r2SCAN predicts that Au12In3Ga (P4/mmm) has a number of electrons in occupied 4s states per Ga atom of 1.5, a centre of gravity of the occupied Ga 4s states with respect to the Fermi energy of -6.47 eV, a number of electrons in occupied 4p states per Ga atom of 2.4 and a centre of gravity of the occupied Ga 4p states with respect to the Fermi energy of -4.27 eV.